Compound, Space group, Theory, Remark, Formation energy [eV per atom]
Mg₂TlZn, F4̄3m, r2SCAN, -, 0.14
YScAlN₃, C2/m, LDA, doubtful: it includes the strain energy of another functional's geometry, -1.80
strontium tin oxide, P3m1, PBE, -, -1.87
Ni₂Cu₃Al₃, P4mm, r2SCAN, doubtful: it includes the strain energy of another functional's geometry, -0.22